With HSE06-D3(BJ), we obtain for the band of the O-H stretch of OH bonded to Si (one mode per cell) at the reacting site after the step O-HfBr3* + NH3 → O-HfBr2(NH2)* + HBr (earlier: HfBr4 binds at O-H and loses Br as HBr) on Q³ α-cristobalite SiO2(101) surface (4.9 SiOH nm⁻²) (1.6 nm² cell) (remark: the product may have lower forms) an average length of the bonds undergoing the stretching vibration of 0.958 Å.